Calculated properties

When the (100) surface of RbCa2Cl5 (space group Immm) (6.3 Å film) is calculated with HSE06, the ionization energy is 7.15 eV.
When the (1 1 0) face of YSO (space group #64) (t_film = 7.7 Å) is calculated with HSE06, the ionization energy is 5.09 eV.
We ran N12 on the (11-20) face of Hg3ZnTe4 (space group #160) (t_film = 9.1 Å) and found that its ionization energy is 4.80 eV.
When the (1 1 0) face of SnSTe (space group #74) (t_film = 5.5 Å) is calculated with HSE06, the ionization energy is 4.99 eV.
We ran LDA on the (001) surface of BaSnS3 (space group Pnma) (7.3 Å film) and found that its ionization energy is 4.44 eV.
When the (010) surface of Rb3Li2I5 (space group Immm) (6.1 Å film) is calculated with PBEsol, the ionization energy is 5.47 eV.
We ran LDA on the (0 0 1) face of scheelite-type barium molybdate (space group #88) (t_film = 6.3 Å) and found that its ionization energy is 6.73 eV.
When the (1 0 0) face of BaMgS2 (space group #62) (t_film = 14.3 Å) is calculated with PBEsol, the ionization energy is 5.03 eV.
When the (1 0 0) face of AcZnPO (space group #129) (t_film = 10.2 Å) is calculated with mBEEF, the ionization energy is 4.08 eV.
When the (10-10) surface of Cs2SnCl6 (space group P-3m1) (12.5 Å film) is calculated with HISS, the ionization energy is 7.82 eV.
When the (010) surface of Bi3TeSe3 (space group P21/m) (8.1 Å film) is calculated with HISS (remark: doubtful: this k-mesh is coarse for a metal), the ionization energy is 5.25 eV.
Experiment gives TiO2 (phase not stated) an ionisation energy of 7.3 eV. When the (0 1 0) face of brookite titanium dioxide (space group #61) (t_film = 13.8 Å) is calculated with PBEsol, the ionization energy is 7.78 eV.
We ran vdW-DF on a nanosheet of LaAuSTe (space group #166) (layer count 1) and found that its ionization energy is 5.03 eV.
When the (1 0 0) face of Ca2ZrO4 (space group #55) (t_film = 11.4 Å) is calculated with HISS, the ionization energy is 7.23 eV.
When a nanosheet of Sn3GeS4Se4 (space group #6) (2 layers thick) is calculated with r2SCAN+rVV10, the ionization energy is 6.23 eV.
We ran HSE06 on the (0 1 0) face of manganese carbonate (space group #13) (t_film = 14.3 Å) (remark: not the ground state) and found that its ionization energy is 6.73 eV.
We ran r2SCAN+D3(BJ)+SOC on the (1 1 0) face of Cs3IrH6 (space group #225) (t_film = 12.7 Å) and found that its ionization energy is 2.83 eV.
When the (10-10) surface of Pb3SnS4 (space group R-3m) (4.8 Å film) is calculated with PBEsol, the ionization energy is 4.96 eV.
When the (110) surface of BaCa3Se4 (space group P4/mmm) (6.1 Å film) is calculated with r2SCAN, the ionization energy is 4.49 eV.
We ran r2SCAN on the (1 0 0) face of Li2SrSnSe4 (space group #121) (t_film = 10.5 Å) and found that its ionization energy is 6.48 eV.
When the (1 1 0) face of Zn3S2Se (space group #36) (t_film = 11.3 Å) is calculated with PBEsol+D3(BJ), the ionization energy is 5.99 eV.
When the (1 1 0) face of Al2SbBi (space group #122) (t_film = 8.8 Å) is calculated with vdW-DF2, the ionization energy is 4.63 eV.
We ran HSE06 on the (11-20) face of Ca3STe2 (space group #164) (t_film = 4.3 Å) and found that its ionization energy is 5.33 eV.
When the (001) surface of Cs2MoO2S2 (space group C2/c) (8.7 Å film) is calculated with HSE06, the ionization energy is 6.18 eV.